CH₃O* dissociation to CH₃* + O* at the (110) surface of tungsten
functional: optB88-vdW//rev-vdW-DF2
remark: not checked against measurements
reaction energy with each species adsorbed separately: -1.54 eV

3C-SiC [F-43m, #216], lanthanum substitutional on carbon (La_C), q = +3, La relaxed off-site, no electron–phonon scattering, defect density 1e20 cm⁻³
functional: PBEsol (partly with r2SCAN force constants) + T-matrix and Boltzmann transport
remark: the same calculation in r2SCAN missed its lab check on dopants that give free carriers; the defect's scattering is probably a little low; from a small supercell, whose images affect the defect strongly
average inverse relaxation time for phonon-defect scattering at 2 THz: 5.8 ns⁻¹
average inverse relaxation time for phonon-defect scattering at 3 THz: 590 ns⁻¹
average inverse relaxation time for phonon-defect scattering at 4 THz: 270 ns⁻¹
average inverse relaxation time for phonon-defect scattering at 6 THz: 140 ns⁻¹
average inverse relaxation time for phonon-defect scattering at 8 THz: 210 ns⁻¹
average inverse relaxation time for phonon-defect scattering at 12 THz: 220 ns⁻¹

gas-phase ligand-exchange reaction CuCl + SiH(CH₃)₃ → CuH + SiCl(CH₃)₃
functional: PBE0-D3(BJ)//ωB97X-D3(BJ)
remark: not checked against measurements; the saddle lies below the separated products
enthalpy of the singlet transition state relative to the separated reactants at 298 K: -15.8 kJ/mol

the reaction cyclo[C(CCH2)CCHCHCH]* → cyclo[CCCHCHCH]* + CH2C* on Ru/Si-terminated CsCl-type RuSi(110)
functional: rev-vdW-DF2
r‡(C–C), breaking bond: 2.15 Å
transition-state imaginary-mode wavenumber with immobile slab atoms, sign dropped: 202 cm⁻¹
Q_ads^TS (Bader, net): -2.02 e
ZPE correction to Ea,fwd: -0.07 eV

wurtzite AlN doped with Sc (16.7% of all cation sites), with the dopants filling adjacent c-planes in sequence, variable-cell relaxation to zero stress, Al₄₀Sc₈N₄₈ supercell
functional: PBEsol
c-axis longitudinal acoustic velocity with piezoelectric stiffening: 9.82 km/s

gaseous CHF2Cl, name: chlorodifluoromethane
functional: ωB97M-V//ωB97X-D3(BJ)
remark: not checked against measurements
adiabatic electron affinity (anion is a weakly bound complex of fragments): 0.44 eV

(31-42) twin boundary in WC-type WC
functional: r2SCAN + Landauer transport
remark: this method missed its lab check on pure metals' clean boundaries
AR: 6.68 fΩ m²
R̄: 64.6 %
specific Landauer conductance (per unit area): 0.09672 ×10¹⁵ S/m²

AlN(0001), with NH2 on three in four of the top Al atoms and NH3 on the rest, carrying the product of N-H* + MoO2Cl2 → N-MoO2Cl* + HCl, H2 adsorbed, 1.00 nm² cell, gas at 10 Pa
functional: transition-state theory on ωB97M-V//r2SCAN+rVV10
remark: not checked against measurements; the polar slab has an unscreened field; the precursor's own reaction is doubtful; the reference surface relaxed to a lower form
log10(equilibrium coverage) of the molecularly adsorbed species at 250 °C, as a fraction of sites and with reactions neglected: -7.2

PF on the (111) surface of platinum
functional: RPBE//rev-vdW-DF2
remark: the same calculation in rev-vdW-DF2 missed its lab check
reaction energy to form it from the gases HF, PH₃ and H₂: -2.03 eV

CH₃C(CH)N* on Al/Ni-terminated NiAl(110)
functional: rev-vdW-DF2
remark: this method missed its lab check
reaction energy to form it from the gases CH₄, NH₃ and H₂: 3.13 eV

θ-Al₂O₃, aluminum vacancy (V_Al), -1 charge state, S = 1, 4-fold coordinated Al site, average Al–O bond length 1.77 Å, near-C2h symmetry
functional: r2SCAN on HSE06 geometries
total spin-up minus spin-down population of the Al atoms: -0.03 electrons
total spin-up minus spin-down population of the O atoms: 2.03 electrons

single oxygen vacancy co-decorated with H and F near the amorphous HfO₂/amorphous InGaZn₄O₇ heterointerface, in the amorphous InGaZn₄O₇, 0.6 Å away from interface 1
functional: r2SCAN
remark: one site in one model; a nearby site is lower; a lower state of another sort isn't counted; includes a wider rearrangement of the stack; a lower structure may be missing; not checked against measurements
passivation reaction energy (exothermic negative), chemical potentials from H₂ and F₂ molecules, Fermi level at midgap of amorphous InGaZn₄O₇: -5.21 eV
passivation reaction energy (negative if exothermic) from HF (Fermi level at mid-gap of amorphous InGaZn4O7): -2.39 eV